{"compound": "Ga4AlP3As2", "space_group": "R3m", "system": "Cd substituting for Ga (site 1 of 4), 1 in 16", "method": "DFT (PBEsol)", "substitution energy [eV]": 1.32}